DFT results

TlNaO [C2/m] by optB86b-vdW → ΔHf -1.04 eV per atom